Simulation summary

Calculations on AlB3N4 [Imm2] (at 1.5 GPa) with GFN1-xTB (tight binding) (remark: doubtful: it relaxed to a cell whose proportions differ from the given one's by over 8%) yield a CBM effective mass of 1.25 m0.